{"formula": "InGaZnO4 (amorphous, low density, 5.24 g/cm³)", "case": "O atom (bonded to 1 In and 2 Zn; 3.61 Å from the defect) at an O vacancy (charge +2; the missing O was bonded to 1 Ga and 3 Zn; nearest metals Zn at 1.8 Å, Ga at 2.0 Å, Zn at 2.8 Å, Zn at 2.8 Å and In at 3.5 Å)", "xc": "HSE06 on r²SCAN geometries", "remark": "such values missed their lab check; a learned potential made the glass; includes a lasting rearrangement of the glass", "¹⁷O C_Q [MHz]": 3.55}